Simulation summary

amorphous InGaZnO4 (a-InGaZnO4), O atom (neighbours Ga at 1.96 Å (which has 4 O), Ga at 2.00 Å (4 O), Ga at 2.02 Å (5 O), In at 2.17 Å (5 O); 2.41 Å from the defect) at an O vacancy (charge +2; the missing O was bonded to 1 In, 2 Ga and 1 Zn; nearest metals In at 2.3 Å, Zn at 2.3 Å, Ga at 2.4 Å, Ga at 2.7 Å and Ga at 2.9 Å) / HSE06 on r2SCAN geometries (remark: such values missed their lab check; a learned potential made the glass; includes a lasting rearrangement of the glass) / ¹⁷O quadrupolar coupling constant C_Q: -2.98 MHz / electric-field-gradient (EFG) asymmetry η: 0.10